DFT results

| Compound | System | Method | Remark | Result |
|---|---|---|---|---|
| solid Ga(C3H9Sb)Cl3 (C3H9Sb has SMILES [CH3][Sb]([CH3])[CH3]) | molecular crystal, space group Pnma, 4 formula units per primitive cell | r2SCAN-D4//rev-vdW-DF2 | the same calculation in rev-vdW-DF2 missed its lab check on differences between like compounds | magnitude of the static lattice energy (vibrations neglected) 120.1 kJ/mol; molar enthalpy of sublimation at T = 298 K 114.0 kJ/mol; dispersion component (D4) of the static energy of sublimation 49.3 kJ/mol |
| sublimation 1/2 Al2(dmae)2(Me)4(s) → AlC6H16NO(g) | molecular crystal, space group Pccn, 4 formula units per primitive cell, hypothetical packing copied from the In analogue | PBE0-D4//rev-vdW-DF2 | the same calculation in rev-vdW-DF2 missed its lab check on differences between like compounds | magnitude of the static lattice energy (vibrations neglected) 126.1 kJ/mol; molar enthalpy of sublimation at T = 298 K 120.2 kJ/mol |